First-principles data

Crystal	Symmetry	Case	Functional	Remark	Result
Al₂SiO₅ on (0001) GaN	-	mean line of the regular O atoms inside the amorphous Al2SiO5 in a stack	PBEsol on HSE06 geometries	one small model of the interface	atom-to-atom standard deviation σ of the O 1s chemical shift (initial state) 0.71 eV
w-ZnO with 4.17% Ga and 2.08% compensating vacancies on the cation sublattice	-	stress-free, one quasi-random Zn45Ga2O48 cell	DFT-r2SCAN	not checked against measurements	a lattice parameter 3.236 angstrom; c 5.204 angstrom
gallium nitride	-	Mg–vacancy pair moving on the Ga sublattice, path: the lowest for long-range travel within one plane, charge -4	DFT-r2SCAN	the pair may not be bound; a rival form or path lies close; not checked against measurements	Em(ΔV/V0 = -1.5%, hydrostatic strain) 2.154 eV; Em(ΔV/V0 = +1.5%, hydrostatic strain) 2.242 eV; migration energy at -2% biaxial strain in the (001) plane 2.083 eV; migration energy at +2% biaxial strain in the (001) plane 2.301 eV; diffusion barrier for the most favourable orientation under uniaxial [100] loading, strain -1% 2.076 eV; diffusion barrier for the most favourable orientation under uniaxial [100] loading, strain +1% 2.145 eV
amorphous Ta₂O₅ with 4.7 OH/nm²	-	reaction O-H* + MoOF4 → O-MoF4(OH)*, 1.27 nm² cell, gas at 10 Pa	transition-state theory on rev-vdW-DF2//r2SCAN+rVV10	this method missed its lab check on sticking probabilities; a lower path may exist; a proton moves first, over the path's highest saddle; includes a surface proton's move; one patch of a glass that a learned potential made; other bonds change too; the slab has a lower form	decadic logarithm of the rate coefficient in s⁻¹ for reaction out of the adsorbed state at 250 °C 10.9
cubic molybdenum	#229	in uniaxial strain normal to (100), lateral lattice held	DFT-r2SCAN	past the first instability in r2SCAN	minimum eigenvalue of the acoustic tensor at 12% tensile strain 38.8 GPa; minimum eigenvalue of the acoustic tensor at 21% tensile strain -31.6 GPa
one Rh atom on suspended single-layer 1H-WS₂ with a vacancy cluster of one W plus three nearest-neighbour S atoms, cut from the top face	-	-	RPBE on r2SCAN+rVV10 geometries	not checked against measurements; leaving the opening costs more	permeation barrier through the sheet from the upper side, relative to the adsorption site where the atom lands 1.15 eV; out-of-plane diffusion barrier across the sheet from the bottom side, from the landing site 1.15 eV
[GeF(OH)₅]²⁻(aq) + HF(aq) ⇌ [GeF₂(OH)₄]²⁻(aq) + H₂O	-	-	LC-ωPBE-D3(BJ)/SMD//B3LYP-D4 with no outer waters	not checked against measurements, and ωB97M-V/SMD's mean absolute error on binding constants is 8.1 log units	log_10 K (25 °C) 11.2
an extra O atom in amorphous Al60Ti40	-	in one cell, at the most stable site, with nearby atoms Ti 1.95, Ti 1.99, Ti 2.08, Ti 2.14, Ti 2.20 Å away, without zero-point energy	DFT-r2SCAN	not checked against measurements; a learned potential made the glass	solution energy E_sol at the lowest-energy site (per atom, referenced to triplet O₂ gas) -4.99 eV
Br substituting for one Si atom at a depth of 3.3 Å in Ni/Si-terminated NiSi(010)	-	axes b < a < c	BEEF-vdW on rescaled rev-vdW-DF2 geometries	the same calculation in rev-vdW-DF2 missed its lab check on pure metals	substitution energy of Br for Si (Br referenced to gas-phase HBr minus ½ H₂, Si to solid Si) 3.34 eV; E_seg (vs. equivalent site 5.0 Å deep, negative when this site is preferred) -0.05 eV
one Cu atom on defect-free freestanding single-layer 1T-PtSe₂	-	-	RPBE on r2SCAN+rVV10 geometries	not checked against measurements	barrier to cross the sheet from its landing position 1.38 eV; penetration barrier through the sheet from the most stable site 1.41 eV
diamond cubic Si	Fd-3m	Ni on Si's site, in its lowest form at each charge	DD-r2SCAN	-	minimum principal component of the elastic dipole tensor, charge state +1, Fermi level at the valence band maximum (positive for expansion) -7.3 eV; elastic dipole tensor, middle principal component, q = +1, EF at VBM, positive if the defect expands the lattice -6.4 eV; highest principal component of the elastic dipole tensor, P_max (charge state +1, Fermi level at the valence band maximum, positive for expansion of the host) 1.3 eV
two-atom system of uncharged Ca and Fe in free space	-	lowest electronic state found, spin-unrestricted	scalar-relativistic MP2	unlike r2SCAN's	number of spin-up minus spin-down electrons with the atoms 1.4 Å apart 0.00; number of spin-up minus spin-down electrons with the atoms 1.5 Å apart 0.00; number of spin-up minus spin-down electrons with the atoms 1.6 Å apart 0.00; number of spin-up minus spin-down electrons with the atoms 2 Å apart 0.00; number of spin-up minus spin-down electrons with the atoms 2.2 Å apart 0.00
AbA/BcB/CaC-stacked 3-layer MoS₂	-	sites lettered from the bottom, anions in capitals	rev-vdW-DF2 with spin-orbit coupling	not checked against measurements	⟨φ⟩_2 − ⟨φ⟩_1 (layer averages of the electrostatic potential at the atoms, numbered from the lowest layer) -53.0 mV; ⟨φ⟩_3 − ⟨φ⟩_2 (layer averages of the electrostatic potential at the atoms, numbered from the lowest layer) -71.2 mV
zinc oxide	-	point defect Mn_Zn	r2SCAN with HSE06 band edges	such peaks were too low in GaN; this method missed its lab check on levels	emission maximum assuming radiative hole capture by a center of charge 0 0.80 eV
monoclinic hafnium oxide	#14	Hᵢ–Nᵢ, net spin 0 μB at charge 0 and 1 μB at charge -1	DFT-r2SCAN	one charge is never the lowest (negative U); such values missed their lab check	relaxation energy in charge state 0, from the equilibrium geometry of charge state -1 2.50 eV; Huang–Rhys factor on the q = 0 potential energy surface, starting from the q = -1 structure 46; effective phonon energy ħΩ in charge state 0, along the 0/-1 configuration coordinate 52 meV; effective phonon energy ħΩ in charge state -1, along the 0/-1 configuration coordinate 37 meV
amorphous phase of In-Ga-Zn-O with 1:4:1 cation stoichiometry	-	Ga atom (bonded to 5 O; 3.88 Å from the defect) at interstitial H (charge +1; as a hydroxyl; nearest metals Ga at 2.5 Å, In at 2.7 Å, Ga at 2.8 Å, In at 3.1 Å and Ga at 3.2 Å)	DFT-r2SCAN	not checked against measurements; a learned potential made the glass; without the cell's charged background, about 0.2 eV higher per unit of positive charge; with the core hole its sign may differ	Ga 1s BE shift (initial state only) vs. mean Ga BE of the defect-free film 0.17 eV; Ga 1s binding energy shift without final-state effects, relative to the same atom in the absence of the defect 0.07 eV